Computed values

compound	case	functional	remark	¹⁷O quadrupolar coupling constant C_Q [MHz]	asymmetry η_Q of the quadrupole coupling tensor
amorphous InGaZnO4 of low density (5.53 g/cm³)	O atom (bonded to 2 Ga and 2 Zn; to 2 Ga and 1 Zn without the defect; 3.19 Å from the defect) at an O vacancy (charge 0; the missing O was bonded to 1 In and 2 Ga; nearest metals Ga at 1.6 Å, In at 1.7 Å, Ga at 2.5 Å, Zn at 3.0 Å and Ga at 3.5 Å)	DFT (r2SCAN)	such values missed their lab check; a learned potential made the glass	3.75	0.56